- CoZn (Pnma): GGA-PBEsol mass density 8.92 g/cm3, energy relative to the most stable decomposition products 91 meV per atom, D(EF) 1.05 per eV per atom
- MgW2P6 (Pm): the learned potential PET-MAD, at its own relaxed structure and not DFT's equilibrium volume predicted by a machine-learned interatomic potential 17.26 Å³ per atom, formation energy from a machine learning potential at its own optimized geometries -0.311 eV atom⁻¹, formation energy with respect to competing phases, with relaxations and energies from the same ML interatomic potential 132 meV per atom
- VCu2Zn (#139): r²SCAN ΔHf -0.06 eV atom⁻¹
- CaBiFeO4 (#107): r²SCAN+U highest magnetic moment on any atom 3.85 Bohr magnetons, spontaneous magnetization 0.00 T, magnetic energy difference ΔE = E_other − EFM (lowest-energy other order) -235 meV per magnetic atom